First-principles data

formula & space group & system & functional & remark & result \\
\hline
Heusler ScCu2Ga & Fm-3m & - & rev-vdW-DF2 & - & D(E) averaged from about 0.4 eV below to about 0.4 eV above E_F 0.348 states/eV per atom \\
Co4AsSb3 & Pmm2 & - & BEEF-vdW & - & D(E) averaged from about 0.4 eV below to about 0.4 eV above E_F 0.714 states/eV per atom \\
Sr2Pt3Al4Ge & P-4m2 & Ga(Ge) center, 1 in every 4 substituted & HSE06 & - & D(E) averaged from about 0.4 eV below to about 0.4 eV above E_F 0.400 states/eV per atom \\
Nb2W2S5Te3 & P3m1 & Bi substituting for Nb (site 2 of 2), 1 in 6 & r2SCAN & - & D(E) averaged from about 0.4 eV below to about 0.4 eV above E_F 0.447 states/eV per atom \\
Sr2La2MgIn3 & R3m & - & PBEsol & - & D(E) averaged from about 0.4 eV below to about 0.4 eV above E_F 0.767 states/eV per atom; alloy formation enthalpy from the R-3m parent compounds La4MgIn3 and Sr4MgIn3 24.33 meV/atom \\
V2Pd & P4/nmm & - & r²SCAN+rVV10 & - & D(E) averaged from about 0.4 eV below to about 0.4 eV above E_F 0.896 states/eV per atom \\
Pt5Cu & P4/mmm & - & r2SCAN & - & D(E) averaged from about 0.4 eV below to about 0.4 eV above E_F 1.282 states/eV per atom \\
RhPt2Bi4 & C2/m & - & r²SCAN+SOC & - & D(E) averaged from about 0.4 eV below to about 0.4 eV above E_F 0.497 states/eV per atom \\
PaP2 & P4/nmm & Sr(Pa) center, 1 in every 8 substituted & PBEsol & doubtful & D(E) averaged from about 0.4 eV below to about 0.4 eV above E_F 0.589 states/eV per atom \\
Th2CuAgAs2O2 & P-4m2 & - & r2SCAN & - & D(E) averaged from about 0.4 eV below to about 0.4 eV above E_F 0.028 states/eV per atom; alloy formation enthalpy from the P4/nmm parent compounds ThCuAsO and ThAgAsO 26.14 meV/atom \\
VPt3Te8 & P-3m1 & Hf substituting for Pt (site 2 of 2), 1 in 9 & rVV10 & - & D(E) averaged from about 0.4 eV below to about 0.4 eV above E_F 0.540 states/eV per atom; spin polarisation of the electronic states near the Fermi level 38.52 %; M_tot per cell 5.024 μB; largest single-site spin moment (m_max) 1.877 μB \\
LuRhSn & P31m & - & HSE06 & - & D(E) averaged from about 0.4 eV below to about 0.4 eV above E_F 0.429 states/eV per atom \\